Simulation summary

Formula & System & Method & Remark & Result \\
\hline
non-crystalline InGaZnO$_4$ formed by cooling at 3 kelvin per picosecond & O atom (neighbours Zn at 2.04 Å (which has 4 O), Zn at 2.07 Å (5 O), In at 2.13 Å (5 O), In at 2.13 Å (6 O); 2.55 Å from the defect) at interstitial H (charge 0; as H on metal; nearest metals Zn at 1.7 Å, In at 2.4 Å, Ga at 2.5 Å, Ga at 2.6 Å and In at 3.0 Å) & r2SCAN & a learned potential made the glass; this form is never the stable one in HSE06 & net s spin on the atom (in its PAW sphere) 0.002 electrons; net p spin on the atom (in its PAW sphere) 0.047 electrons \\
amorphous In-Ga-Zn-O (In:Ga:Zn = 3:1:2) & O atom (neighbours Zn at 1.95 Å (which has 4 O), Zn at 2.06 Å (4 O), In at 2.19 Å (5 O), In at 2.23 Å (6 O); 2.4 Å from the defect) at interstitial H (charge 0; as H on metal; nearest metals Zn at 1.8 Å, In at 2.3 Å, In at 2.8 Å, Zn at 3.0 Å and Ga at 3.1 Å) & r2SCAN & a learned potential made the glass; the structure isn't a minimum in HSE06; this form is never the stable one in HSE06 & net s spin on the atom (in its PAW sphere) 0.005 electrons; net p spin on the atom (in its PAW sphere) 0.069 electrons \\
amorphous In-Ga-Zn-O (In:Ga:Zn = 1:2:1) & Zn atom (neighbours O at 1.90, 1.94 and 1.99 Å; nearest metal Zn at 2.91 Å; 1.95 Å from the defect) at an O vacancy holding one H (charge 0; as H on metal; the missing O was bonded to 2 In, 1 Ga and 1 Zn; nearest metals In at 1.7 Å, Zn at 1.9 Å, Ga at 2.5 Å, In at 2.7 Å and Zn at 3.9 Å) & LAK on r2SCAN geometries & a learned potential made the glass; this form is never the stable one in HSE06 & net s spin on the atom (in its PAW sphere) 0.042 electrons; net p spin on the atom (in its PAW sphere) 0.047 electrons; net d spin on the atom (in its PAW sphere) 0.008 electrons \\
amorphous Ga-Zn oxide (Ga:Zn = 1:1) & Zn atom (neighbours O at 1.88, 1.94 and 1.94 Å; nearest metal Ga at 2.80 Å; 2.35 Å from the defect) at an O vacancy holding one H (charge 0; as H on metal; the missing O was bonded to 1 Ga and 3 Zn; nearest metals Zn at 1.7 Å, Zn at 2.0 Å, Ga at 2.2 Å, Zn at 2.3 Å and Ga at 3.3 Å) & LAK on r2SCAN geometries & a learned potential made the glass; this form is never the stable one in HSE06 & net s spin on the atom (in its PAW sphere) 0.007 electrons; net p spin on the atom (in its PAW sphere) 0.019 electrons; net d spin on the atom (in its PAW sphere) 0.021 electrons \\
amorphous gallium zinc oxide with an atomic Ga:Zn ratio of 2:1 & Ga atom (neighbours O at 1.82, 1.84 and 1.88 Å; nearest metal Ga at 2.74 Å; 1.58 Å from the defect) with the most spin in its sphere at an O vacancy (charge +1; the missing O was bonded to 3 Ga; nearest metals Ga at 1.6 Å, Ga at 1.9 Å, Ga at 2.1 Å, Zn at 3.2 Å and Ga at 3.2 Å) & HSE06 on r2SCAN geometries & a learned potential made the glass; this form is never the stable one in HSE06 & net s spin on the atom (in its PAW sphere) 0.072 electrons; net p spin on the atom (in its PAW sphere) 0.084 electrons; net d spin on the atom (in its PAW sphere) 0.013 electrons \\
amorphous In-Ga-Zn-O (In:Ga:Zn = 1:3:2) & In atom (neighbours O at 2.06, 2.07, 2.11 and 2.20 Å; nearest metal Zn at 3.11 Å; 2.26 Å from the defect) at an O vacancy (charge +1; the missing O was bonded to 2 In and 1 Ga; nearest metals In at 1.6 Å, In at 2.3 Å, Ga at 2.8 Å, Zn at 3.3 Å and Ga at 3.4 Å) & HSE06 on r2SCAN geometries & a learned potential made the glass; this form is never the stable one in HSE06 & net s spin on the atom (in its PAW sphere) 0.016 electrons; net p spin on the atom (in its PAW sphere) 0.026 electrons; net d spin on the atom (in its PAW sphere) 0.009 electrons \\
amorphous indium zinc oxide with an atomic In:Zn ratio of 2:1 & H atom (neighbours Zn at 1.72 Å (which has 4 O); nearest O at 2.31 and 2.35 Å) with the most spin in its sphere at interstitial H (charge 0; as H on metal; nearest metals Zn at 1.7 Å, Zn at 2.4 Å, In at 2.8 Å, In at 3.1 Å and Zn at 3.2 Å) & r2SCAN & a learned potential made the glass; the structure isn't a minimum in HSE06; this form is never the stable one in HSE06 & net s spin on the atom (in its PAW sphere) 0.247 electrons \\
amorphous gallium zinc oxide with an atomic Ga:Zn ratio of 5:1 & Ga atom (neighbours O at 1.80, 1.85 and 1.89 Å; nearest metal Ga at 2.59 Å; 1.95 Å from the defect) with the most spin in its sphere at an O vacancy holding one H (charge 0; as H on metal; the missing O was bonded to 3 Ga; nearest metals Ga at 1.9 Å, Ga at 1.9 Å, Ga at 2.0 Å, Ga at 3.6 Å and Zn at 3.7 Å) & LAK on r2SCAN geometries & a learned potential made the glass; this form is never the stable one in HSE06 & net s spin on the atom (in its PAW sphere) 0.065 electrons; net p spin on the atom (in its PAW sphere) 0.084 electrons; net d spin on the atom (in its PAW sphere) 0.013 electrons \\
amorphous indium gallium oxide with an atomic In:Ga ratio of 2:1 & O atom (neighbours In at 2.08 Å (which has 4 O), In at 2.09 Å (6 O), Ga at 2.21 Å (6 O), In at 2.60 Å (7 O); 3.53 Å from the defect) at an O vacancy (charge +1; the missing O was bonded to 2 In and 2 Ga; nearest metals In at 1.8 Å, Ga at 2.0 Å, In at 2.3 Å, Ga at 2.8 Å and Ga at 3.4 Å) & r2SCAN & a learned potential made the glass; it may ionize in a larger cell; this form is never the stable one in HSE06 & net s spin on the atom (in its PAW sphere) 0.002 electrons; net p spin on the atom (in its PAW sphere) 0.041 electrons \\
amorphous Ga$_2$O$_3$ & Ga atom (neighbours O at 1.83, 1.85, 1.92 and 1.97 Å; nearest metal Ga at 2.85 Å; 4.82 Å from the defect) at an O vacancy holding one H (charge 0; as H on metal; the missing O was bonded to 3 Ga; nearest metals Ga at 1.9 Å, Ga at 2.0 Å, Ga at 2.4 Å, Ga at 3.4 Å and Ga at 3.6 Å) & r2SCAN & a learned potential made the glass; it may ionize in a larger cell; this form is never the stable one in HSE06 & net s spin on the atom (in its PAW sphere) 0.021 electrons; net p spin on the atom (in its PAW sphere) 0.006 electrons; net d spin on the atom (in its PAW sphere) 0.001 electrons \\
amorphous indium zinc oxide with an atomic In:Zn ratio of 1:2 & In atom (neighbours O at 2.10, 2.16, 2.16, 2.22, 2.30 and 2.56 Å; nearest metal Zn at 3.06 Å; 4.36 Å from the defect) at interstitial H (charge 0; as H on metal; nearest metals Zn at 1.7 Å, In at 2.4 Å, Zn at 2.8 Å, In at 2.9 Å and Zn at 3.1 Å) & LAK on r2SCAN geometries & a learned potential made the glass; the structure isn't a minimum in HSE06; this form is never the stable one in HSE06 & net s spin on the atom (in its PAW sphere) -0.003 electrons; net p spin on the atom (in its PAW sphere) -0.001 electrons; net d spin on the atom (in its PAW sphere) 0.001 electrons \\
amorphous In-Ga-Zn-O (In:Ga:Zn = 5:1:6) & Zn atom (neighbours O at 1.97, 2.02, 2.02 and 2.05 Å; H at 1.78 Å; nearest metal Zn at 2.76 Å; 1.78 Å from the defect) at interstitial H (charge 0; as H on metal; nearest metals Zn at 1.8 Å, Zn at 1.9 Å, In at 2.1 Å, Zn at 2.1 Å and In at 3.2 Å) & HSE06 on r2SCAN geometries & a learned potential made the glass; the structure isn't a minimum in HSE06; this form is never the stable one in HSE06 & net s spin on the atom (in its PAW sphere) -0.007 electrons; net p spin on the atom (in its PAW sphere) -0.002 electrons; net d spin on the atom (in its PAW sphere) 0.048 electrons \\
amorphous In-Ga-Zn-O (In:Ga:Zn = 2:1:2) & In atom (neighbours O at 1.99, 2.02, 2.10 and 2.10 Å; nearest metal Zn at 3.17 Å; 3.18 Å from the defect) at interstitial H (charge 0; as H on metal; nearest metals Zn at 1.7 Å, Zn at 2.8 Å, Ga at 2.9 Å, In at 3.2 Å and In at 3.3 Å) & LAK on r2SCAN geometries & a learned potential made the glass; the structure isn't a minimum in HSE06; this form is never the stable one in HSE06 & net s spin on the atom (in its PAW sphere) -0.001 electrons; net p spin on the atom (in its PAW sphere) -0.001 electrons; net d spin on the atom (in its PAW sphere) 0.000 electrons \\
amorphous gallium zinc oxide with an atomic Ga:Zn ratio of 1:2 & O atom (neighbours Ga at 1.84 Å (which has 4 O), Zn at 1.93 Å (3 O), Zn at 2.14 Å (4 O); 2.18 Å from the defect) at an O vacancy holding one H (charge 0; as H on metal; the missing O was bonded to 1 Ga and 2 Zn; nearest metals Ga at 1.8 Å, Zn at 1.9 Å, Zn at 2.1 Å, Zn at 3.0 Å and Ga at 3.4 Å) & HSE06 on r2SCAN geometries & a learned potential made the glass; this form is never the stable one in HSE06 & net s spin on the atom (in its PAW sphere) 0.004 electrons; net p spin on the atom (in its PAW sphere) 0.049 electrons \\
amorphous In-Zn oxide (In:Zn = 1:3) & Zn atom (neighbours O at 1.91, 1.92 and 2.00 Å; nearest metal Zn at 3.00 Å; 2.01 Å from the defect) at an O vacancy (charge +1; the missing O was bonded to 1 In and 3 Zn; nearest metals Zn at 1.9 Å, Zn at 2.0 Å, Zn at 2.4 Å, In at 2.6 Å and Zn at 3.1 Å) & HSE06 on r2SCAN geometries & a learned potential made the glass; it may ionize in a larger cell; this form is never the stable one in HSE06 & net s spin on the atom (in its PAW sphere) 0.034 electrons; net p spin on the atom (in its PAW sphere) 0.036 electrons; net d spin on the atom (in its PAW sphere) 0.006 electrons \\
amorphous indium gallium oxide with an atomic In:Ga ratio of 1:5 & In atom (neighbours O at 2.09, 2.12, 2.18, 2.23 and 2.28 Å; nearest metal Ga at 3.13 Å; 6.49 Å from the defect) at an O vacancy holding one H (charge 0; as H on metal; the missing O was bonded to 3 Ga; nearest metals Ga at 1.7 Å, Ga at 1.8 Å, Ga at 2.2 Å, Ga at 3.4 Å and Ga at 3.5 Å) & r2SCAN & a learned potential made the glass; it may ionize in a larger cell; this form is never the stable one in HSE06 & net s spin on the atom (in its PAW sphere) 0.007 electrons; net p spin on the atom (in its PAW sphere) 0.001 electrons; net d spin on the atom (in its PAW sphere) 0.001 electrons \\
amorphous In-Ga-Zn-O (In:Ga:Zn = 1:3:6) & O atom (neighbours Ga at 1.87 Å (which has 4 O), Ga at 1.90 Å (4 O), Zn at 2.05 Å (4 O), Zn at 2.19 Å (4 O); H at 2.22 Å; 2.22 Å from the defect) at interstitial H (charge 0; as H on metal; nearest metals Zn at 1.8 Å, Zn at 1.8 Å, Ga at 2.4 Å, Ga at 2.7 Å and Zn at 3.0 Å) & LAK on r2SCAN geometries & a learned potential made the glass; the structure isn't a minimum in HSE06; this form is never the stable one in HSE06 & net s spin on the atom (in its PAW sphere) 0.005 electrons; net p spin on the atom (in its PAW sphere) 0.065 electrons \\
amorphous In-Ga-Zn-O (In:Ga:Zn = 2:1:3) & In atom (neighbours O at 2.11, 2.12, 2.13, 2.13, 2.33 and 2.35 Å; nearest metal Ga at 3.06 Å; 3.94 Å from the defect) at interstitial H (charge 0; as H on metal; nearest metals Zn at 1.6 Å, Zn at 1.7 Å, Zn at 1.9 Å, Zn at 3.2 Å and Zn at 3.2 Å) & r2SCAN & a learned potential made the glass; the structure isn't a minimum in HSE06; this form is never the stable one in HSE06 & net s spin on the atom (in its PAW sphere) -0.003 electrons; net p spin on the atom (in its PAW sphere) 0.000 electrons; net d spin on the atom (in its PAW sphere) 0.004 electrons \\